Simulation summary

- Al13Pd7 (Pm), He_i defect: r2SCAN meta-GGA (remark: in a cell of 40 atoms) volume that one added He atom takes up 4.1 Å³
- CrNa3O4 (P-42m), He_i defect: r2SCAN meta-GGA (remark: in a cell of 16 atoms) volume that one added He atom takes up 3.4 Å³